First-principles data

When CuYLa (I4mm, #107) is calculated with r2SCAN meta-GGA, the theoretical band gap is 0.00 eV.
When RaH₂Cl₄ (Fddd, #70) is calculated with HSE06 hybrid DFT, the theoretical band gap is 6.85 eV.